With r2SCAN+U, we obtain for CoRhTaO6 [P4_2nm] a states at Fermi level with spin-orbit coupling of 0.06 per eV per atom.
With r2SCAN+rVV10, we obtain for SrBi [P6_3/mmc] a states at Fermi level with spin-orbit coupling of 0.37 per eV per atom.
Calculations on Sr4Ir6O19 [I23] with r2SCAN yield a states at Fermi level with spin-orbit coupling of 0.44 per eV per atom.
With r2SCAN, we obtain for AgTeSeO6 [C2/c] a states at Fermi level with spin-orbit coupling of 0.16 per eV per atom.
Calculations on CuZnIrO4 [Imma] with r2SCAN yield a states at Fermi level with spin-orbit coupling of 0.09 per eV per atom.
Calculations on Ca2SnN [P21/m] with r2SCAN yield a states at Fermi level with spin-orbit coupling of 0.19 per eV per atom.
With r2SCAN, we obtain for LaMgPbH [P4/nmm] a states at Fermi level with spin-orbit coupling of 0.10 per eV per atom.
Calculations on BiAs (bismuth arsenide) [R3m] with r2SCAN+rVV10 yield a states at Fermi level with spin-orbit coupling of 0.06 per eV per atom.
Calculations on V4MnIr5 [P4/mmm] with r2SCAN yield a states at Fermi level with spin-orbit coupling of 0.76 per eV per atom and a cohesive energy with spin-orbit coupling of 5.91 eV/atom.
Calculations on Y5Ta2C7 [Cmmm] with r2SCAN yield a states at Fermi level with spin-orbit coupling of 0.26 per eV per atom and a cohesive energy with spin-orbit coupling of 6.87 eV/atom.
With r2SCAN+rVV10, we obtain for Cs2IrI2Cl4 [I4/mmm] a states at Fermi level with spin-orbit coupling of 0.16 per eV per atom.
Calculations on half-Heusler ScPtBi with r2SCAN yield a states at Fermi level with spin-orbit coupling of 0.009 per eV per atom.
Calculations on TiV6Sn6 [P6/mmm] with r2SCAN yield a states at Fermi level with spin-orbit coupling of 0.41 per eV per atom.
With r2SCAN, we obtain for Ba2ZrIrO6 [Fm-3m] a states at Fermi level with spin-orbit coupling of 0.22 per eV per atom.
With r2SCAN, we obtain for Nb2Mn3Ir [C2] a states at Fermi level with spin-orbit coupling of 0.91 per eV per atom and a cohesive energy with spin-orbit coupling of 5.07 eV/atom.
With r2SCAN+rVV10, we obtain for Cd2PbAs2 [P-3m1] a states at Fermi level with spin-orbit coupling of 0.014 per eV per atom.